Sc2SbSe (space group No. 166)
functional: DFT-HSE06
density of states within about 0.2 eV of the Fermi energy: 0.370 states/eV per atom
average vF: 6.174 10⁵ m/s